First-principles data

formula; symmetry; system; method; remark; result
Au5 Cu4 Ge2 Sb1; P3m1; -; PET-OMat-S (machine-learned potential); without LO-TO splitting; ω_max(Γ) 196 1/cm
Cd1 Cs1 Fe1 H6 Rb1; P3m1; keeping the CsRbMgFeH₆ lattice; HSE; -; average electron effective mass 1.09 m₀
Au1 Co2 Cu1 Pt4; P4mm; (110)-plane biaxial strain: +3%, cell clamped out of plane; PBEsol+DMFT; -; "largest persistent d-electron local moment in the paramagnet 1.707 μ_B; maximum equal-time d-shell moment 1.949 μ_B"
Nb2 Ru3 Ti2 W1; P4mm; -; SevenNet-0 (machine-learned potential); -; bulk modulus 208 GPa
B1 Co6 Sn2; P-62m; keeping the Co₆BGe₂ lattice; GGA-PBEsol; -; "mean density of states in a window of roughly ±0.2 eV centred on EF 1.079 states/eV per atom; spin polarization P close to the Fermi level -40.94 %; maximum spin magnetic moment on a single atom 0.864 μ_B"
Co1 Nb1 Ru3 Ti3; P4mm; -; GGA-PBEsol; -; magnetic moment per atom 0.18 Bohr magnetons per atom
Mn2GeBr6; C2/m; -; rVV10; without LO-TO splitting; ω_max(Γ) 193 1/cm
SrZrO₃ (strontium zirconate); Cmcm; +3.6% [100]/[001] shear strain; HSE; -; "mean NN distance 2.186 Å; shortest O–neighbor distance in the first coordination shell 2.086 Å; first-shell O bond distance (max.) 2.100 Å"